Computed values

compound & space group & functional & magnetic moment [μB per atom] \\
\hline
Sc6OsCu5 intermetallic & Immm, orthorhombic & r2SCAN meta-GGA & 0.00 \\
LiInSn2 intermetallic & P4/mmm, tetragonal & r2SCAN meta-GGA & 0.00 \\